DFT results

[PBEsol on HSE06 geometries] diamond cubic Si in Fd3̄m, No. 227, Zn substitutional (ZnSi), charge -1, spin 1/2, about Cs symmetry, nucleus: Si with 3 Si at 2.33 to 2.36 Å and 1 Zn at 2.36 Å, 3.87 Å from the atom with the most spin, mean of 2 alike (remark: the isotropic part lacks core polarization): ²⁹Si Fermi contact term = -9.92 MHz, anisotropic ²⁹Si hyperfine constant b (A∥ = a + 2b) = -4.21 MHz
[PBEsol on HSE06 geometries] 4H-SiC in P6₃mc, No. 186, Si self-interstitial (Siᵢ), 4H polytype, charge +3, spin 1/2, about C3v symmetry, nucleus: Si with 3 C at 1.83 Å and 6 Si at 2.36 to 2.37 Å, part of the defect and with the most spin (remark: this charge is never the stable one; the isotropic part lacks core polarization): ²⁹Si Fermi contact term = -965 MHz, anisotropic ²⁹Si hyperfine constant b (A∥ = a + 2b) = -33.6 MHz
[HSE06] β-Si₃N₄, C-C pair (CN–CSi), charge 0, spin 1/2, on the N site with 3 Si at a mean 1.73 Å, about Cs symmetry, nucleus: Si with 4 N at 1.72 to 1.77 Å, 4.03 Å from the atom with the most spin, mean of 2 alike (remark: the isotropic part lacks core polarization): ²⁹Si Fermi contact term = -3.96 MHz, anisotropic ²⁹Si hyperfine constant b (A∥ = a + 2b) = -0.65 MHz